Computed values

We ran HSE06 ΔSCF on r²SCAN+rVV10 geometries on a surface O atom (bonded to H and Si, and to Ga of the adsorbate; donating an H bond to O; 0.1 Å below the adsorbate-free surface's top heavy atom) beside the adsorbed product of the step O-GaEt2* → O-GaHEt* + CH2=CH2 (earlier: GaEt3 binds at O-H and loses Et as C2H6) on SiO2(101) (α-cristobalite, single SiOH: 4.9 nm⁻²) (coverage 0.61 per nm²) (remark: its lab check passed, but had no case like this; the product may have lower forms) and found that its binding energy E_b of the oxygen 1s level with respect to the vacuum level of the surface without adsorbates (calibrated to one measured line) is 539.34 eV and its O 1s binding energy shift relative to the substrate peak is 1.39 eV.